[r2SCAN on HSE06 geometries] diamond (C), O_C–N_C center, charge 0, spin 1/2, about Cs symmetry, nucleus: C with 4 C at 1.49 to 1.55 Å, 1.49 Å from the atom with the most spin (remark: in a test radical the isotropic part was over 25% off the all-electron value): A_iso(¹³C) = -22.9 MHz, dipolar part of the ¹³C hyperfine interaction, (A∥ − A_iso)/2 = 0.89 MHz
[DD-PBE0 on HSE06 geometries] 4H-CSi, C_Si–Al_Si center, 4H polytype, charge 0, spin 1/2, on the quasi-cubic site of Si and the quasi-cubic site of Si, about C1 symmetry, nucleus: C with 1 C at 1.59 Å, 2 Si at 1.94 Å and 1 Al at 2.16 Å, with the most spin: A_iso(¹³C) = 34.1 MHz, dipolar part of the ¹³C hyperfine interaction, (A∥ − A_iso)/2 = 34.7 MHz, local spin population from Voronoi analysis = 0.354 electrons